Calculated properties

[GGA-PBEsol] TiTaGe2 (titanium tantalum germanide) in No. 25: average volume per atom = 16.1 A^3/atom